The reaction O-InMe2* + NH3 → O-InMe(NH2)* + CH4 (co-reactant's ligand exchange; following O-H* + InMe3 → O-InMe2* + CH4; the grafted In is bonded to one O and one OH of the surface) on α-cristobalite SiO2(101) surface with a single-silanol density of 4.9 nm⁻² (1.63 nm² simulation cell) was studied in r2SCAN+rVV10 (remark: not checked against measurements), where its precursor-state adsorption energy before reaction (negative = bound) equals -0.84 eV, its reaction energy after desorption of the gaseous product, relative to the separated reactants equals -0.64 eV, its ΔE_rxn from the separated reactants to the separated products, at the most favourable site found equals -0.71 eV, its reaction energy from separated reactants to adsorbed products, before desorption equals -0.81 eV and its E_des of the gaseous product equals 0.17 eV.